First-principles data

We ran DFT (r2SCAN) on Si dangling bond back-bonded to two N and one O near the Si4O5N2/Si(001) interface (1.9 Å into the amorphous Si4O5N2 from interface 1, total charge 0, reaction: Si-F + H2O → Si-OH + HF) (remark: one path at one site in one model; not checked against measurements) and found that its forward energy barrier is 1.96 eV, its barrier height for the reverse reaction is 1.67 eV and its energy change of the reaction (products minus reactants) is 0.29 eV.

We ran PBEsol on HSE06 geometries on an N vacancy (charge 0; spin moment 1 μB; 1.3 Å into the GaN from the interface at the Ga face (0001) of GaN; nearest its centre are O at 0.2 Å, Ga at 2.0 Å and Ga at 2.0 Å) in a stack of GaN with SiO2 films on its polar faces (remark: atoms' shifts narrowly missed their lab check; one small model of the interface; atoms move off their sites) and found that its defect-induced chemical shift of the nitrogen 1s binding energy (initial state, one atom, lower-valued of 2 environments at 3.1 Å from the defect centre) is -0.16 eV, its initial-state ΔBE(N 1s) due to the defect (single atom, higher ΔBE of 2 site types 3.1 Å from defect center) is 0.17 eV, its defect-induced N 1s XPS binding energy shift in the initial-state approximation, averaged over the 3 atoms forming the lower-valued of 2 sets located 3.2 Å from the center of the defect is 0.10 eV, its change in N 1s binding energy on introducing the defect (initial-state model, 2-atom average for the higher-valued of 2 kinds of site 3.2 Å from the defect centre) is 0.15 eV, its initial-state shift in the 1s binding energy of one oxygen atom caused by the defect centered 3.2 Å away is 0.18 eV and its defect-induced chemical shift of the nitrogen 1s binding energy (initial state, one atom, lower-valued of 2 environments at 3.3 Å from the defect centre) is -0.25 eV.

When gaseous Pt(OH)(hfac)⁻ (doublet, anion of: (hexafluoroacetylacetonato)(hydroxo)platinum) is calculated with ωB97X-D3(BJ), the zero point energy (ZPE) is 2.164 eV.

We ran r2SCAN on HSE06 geometries on a Ba-on-Zr substitution (Ba_Zr) in baddeleyite (zirconium(IV) oxide) (charge -1, spin 1/2, about C1 symmetry, nucleus: Zr with 7 O at 2.01 to 2.74 Å, 2.74 Å from the atom with the most spin) (remark: this charge is never the stable one; the isotropic part lacks core polarization; in a test radical the isotropic part was over 25% off the all-electron value) and found that its anisotropic component (A∥ − A_iso)/2 of the ⁹¹Zr hyperfine tensor is 0.27 MHz.

When Ru impurity in RhSi (rhodium monosilicide) (space group Pnma, #62) (rich limits from the elemental reference phases or the onset of spontaneous vacancy formation, neglecting secondary compound phases) is calculated with DFT (r2SCAN) (remark: this method missed its lab check), the equilibrium activation energy for diffusion by the Rh vacancy mechanism, relative to its most stable site (Rh-rich limit) is 5.75 eV and the activation energy for Rh-vacancy-mediated diffusion at equilibrium under Si-rich conditions, referenced to the most stable site is 4.06 eV.

When a Bi-on-Si substitution (Bi_Si) in NbSi2 (niobium disilicide) (space group P6222, #180) (rich limits from the elemental reference phases or the onset of spontaneous vacancy formation, neglecting secondary compound phases) is calculated with RPBE on r2SCAN geometries (remark: not checked against measurements), the dissolution energy of Bi from bulk Bi (Nb-rich) is 2.18 eV and the dissolution energy of Bi from bulk Bi (Si-rich) is 2.97 eV.

When an Er-on-Bi substitution (Er_Bi) in BiSbTe3 (space group P2/m, #10) (ordered alloy, elemental reference states for all atomic chemical potentials) is calculated with hybrid DFT (HSE06) (remark: an unsure finite-size correction; the guest's 4f shell is frozen; not checked against measurements), the defect formation enthalpy with the Fermi energy at midgap is -3.31 eV, the stable charge state q at midgap E_F is 0.00 e and the formation energy (charge 0, Fermi level at VBM) is -3.31 eV.

When a vacancy of Ge next to a vacancy of Ge in zinc-blende SiGe (space group F-43m) (an ordered alloy, net spin 0 μB at charge 0 and 1 μB at charge -1) is calculated with DD-r2SCAN (remark: the same atoms are lower as another defect; the spin is unsure; may be a broken-symmetry spin state), the transition level ε(0/-1) measured from the VBM is 0.40 eV and the transition level ε(0/-1) measured down from the CBM is 0.69 eV.

We ran r2SCAN with a full core hole on an O atom (neighbours Ga at 1.88 Å (which has 5 O), Zn at 2.04 Å (4 O), In at 2.18 Å (4 O), In at 2.25 Å (6 O); 2.43 Å from the defect) at an O vacancy (charge +2; the missing O was bonded to 2 In and 1 Zn; nearest metals In at 1.7 Å, In at 2.4 Å, Zn at 2.8 Å, Ga at 3.1 Å and Zn at 3.5 Å) in a-InGaZnO (In:Ga:Zn = 2:1:2) (spectral broadening 1 eV, measured ZnO peak used as the energy calibration standard) (remark: not checked against measurements; a learned potential made the glass) and found that its O K-edge absorption cross section at the 1st of 2 peaks is 1.13 Mb and its absolute height of the 2nd of 2 peaks in the oxygen K-edge absorption spectrum is 1.08 Mb.

We ran DFT (LDA) on the polar Pca2₁ phase of ZrO2 with 6.25 cat.% La and compensating vacancies on 1.56% of O sites ((001) film, +2% biaxial strain, one Zr30La2O63 SQS, lowest-barrier unconstrained switching path found, 32 f.u.) (remark: not checked against measurements) and found that its polarization switching barrier is 34.7 meV per formula unit.

We ran PBE0-D3(BJ)/SMD//B3LYP-D4 with 12 explicit outer waters on the formation of [PdBr(H2O)3]⁺ from [Pd(H2O)4]²⁺ and Br⁻ in water with loss of H2O (remark: the same calculation in ωB97M-V/SMD missed its lab check; the method's mean absolute error on like measurements is 3.3 log units; a structure keeps a stray imaginary mode) and found that its log10 of the complex formation constant at 25 °C is 5.5.

We ran B3LYP-D4/C-PCM on the third transition state in the aqueous cleavage of the Hf-O bond of Hf(OH)3-OTi(OH)3 (a cluster model of doped or mixed HfO2) by HF2⁻ (3 further explicit waters, etchant at 1 mol/L, a path on which the metal first binds the new group; at this point: 2 H transfers) and found that its r(Hf–O_leaving) is 2.107 Å and its magnitude of the imaginary wavenumber is 694 cm⁻¹.

When the reaction H2O(g) → OH* + H* (dissociative adsorption; OH goes to the Ge adatom and H to the Ge rest atom) at an adatom and the nearest rest atom (bare Ge and bare Ge) on clean Ge(111)-(2×2) with adatoms (slab model with a 1.66 nm² lateral cell) is calculated with r2SCAN+rVV10 (remark: this method missed its lab check on barriers), the forward reaction barrier from the adsorbed state is 0.59 eV, the E_TS relative to separated reactants is 0.31 eV and the activation energy for the back reaction is 1.12 eV.

We ran r2SCAN+rVV10 on the band of the Mo-F stretch of F bonded to Mo and W (one mode per cell) at the reacting site after the step WF5* → WF4* + F* (earlier: WF6 dissociates at its bond to F) on adsorbate-free Mo(110) (computational cell 1.1 nm² in area) (remark: other bonds also changed, which the equation doesn't show; the product may have lower forms) and found that its mean internuclear distance r of the bonds taking part in the stretch is 2.152 Å and its Cartesian spring constant between the bonded atoms along the internuclear axis is 5.2 eV/Å².

When a Zn atom (bonded to 5 O; 3.71 Å from the defect) at interstitial H (charge -1; as H on metal; nearest metals Zn at 1.6 Å, In at 1.8 Å, Zn at 2.3 Å, Zn at 3.3 Å and In at 3.4 Å) in amorphous In-Zn-O with In:Zn = 1:2 is calculated with DFT (r2SCAN) (remark: such values missed their lab check; a learned potential made the glass; usually not the lowest form at this charge; the sign means little, as η is near 1), the nuclear quadrupole coupling constant C_Q of ⁶⁷Zn is -24.9 MHz and the asymmetry parameter of the nuclear quadrupole interaction is 0.96.

When an O atom (neighbours In at 2.08 Å (which has 5 O), In at 2.12 Å (5 O), In at 2.12 Å (6 O); 2.32 Å from the defect) at an O vacancy (charge +2; the missing O was bonded to 3 In and 1 Ga; nearest metals In at 2.4 Å, In at 2.5 Å, In at 2.5 Å, Ga at 2.5 Å and Ga at 3.2 Å) in a-InGaZnO (In:Ga:Zn = 1:4:1) is calculated with HSE06 ΔSCF on r2SCAN geometries (remark: not checked against measurements; a learned potential made the glass; includes a lasting rearrangement of the glass; without the cell's charged background, about 0.2 eV higher per unit of positive charge), the ΔBE(O 1s) relative to the O mean in the defect-free film is -0.03 eV.